DFT results

Hf(NMe2)4 adsorbed on Pt(111), with a quarter layer of O in fcc hollows (2×2), coverage 0.94 per nm², reacted: split into HfC8H23N4 (on O and Pt) and H (on Pt), 2 C-H bonds opened and 1 N-H bond formed by vdW-DF2 (remark: not checked against measurements; other products may be lower) → reaction energy for chemisorption from the gas, with reaction at the surface (negative = exothermic) -2.91 eV
acetic acid adsorbed on bare β-Si3N4(10-10), coverage 0.76 per nm², reacted: split into C2H3O2 (on Si) and H (on N), 1 O-H bond opened by rev-vdW-DF2//r2SCAN+rVV10 (remark: not checked against measurements; other products may be lower) → reaction energy for chemisorption from the gas, with reaction at the surface (negative = exothermic) -5.29 eV
hexafluoroacetylacetone (enol) adsorbed on bare GaN(10-10), coverage 1.01 per nm², reacted: split into C5HO2F6 (on Ga and N) and H (on N), 1 O-H bond opened by HSE06-D3//r2SCAN+rVV10 (remark: not checked against measurements; other products may be lower) → reaction energy for chemisorption from the gas, with reaction at the surface (negative = exothermic) -4.13 eV
GaMe3 adsorbed on Ge(100)-(2×1), with one SH and one H on each dimer, and every SH on the same side of the row, coverage 0.78 per nm², reacted: split into GaC2H7S (with SH from the surface, unbound) and CH3 (on Ge), 1 Ga-C bond opened by rev-vdW-DF2//r2SCAN+rVV10 (remark: not checked against measurements; other products may be lower) → reaction energy for chemisorption from the gas, with reaction at the surface (negative = exothermic) -0.88 eV
CF2 adsorbed on H-terminated 4H-SiC(000-1), with one H on each top C atom, coverage 1.02 per nm², reacted: CHF2 (with H from the surface, on C) by r2SCAN+rVV10 (remark: not checked against measurements; other products may be lower) → reaction energy for chemisorption from the gas, with reaction at the surface (negative = exothermic) -2.79 eV
HBr adsorbed on bare rutile GeO2(110), coverage 0.93 per nm², reacted: split into Br (on Ge) and H (on O), 1 Br-H bond opened by HSE06-D3//r2SCAN+rVV10 (remark: not checked against measurements; depends on the slab's thickness) → reaction energy for chemisorption from the gas, with reaction at the surface (negative = exothermic) -1.99 eV
acetylacetone (enol) adsorbed on bare anatase TiO2(001), coverage 0.78 per nm², reacted: split into C5H7O2 (on O and Ti) and H (on O), 1 O-H bond opened by r2SCAN+rVV10 (remark: the real surface's reconstruction is left out; the surface is metastable, as it has a lower form; other products may be lower) → reaction energy for chemisorption from the gas, with reaction at the surface (negative = exothermic) -3.17 eV
SiH3(NMe2) adsorbed on hydroxylated monoclinic ZrO2(001), with 7.5 bridging OH per nm², coverage 0.93 per nm², reacted: SiC2H10N (with H from the surface, on O and Zr) by r2SCAN+rVV10 (remark: not checked against measurements; other products may be lower) → reaction energy for chemisorption from the gas, with reaction at the surface (negative = exothermic) -1.29 eV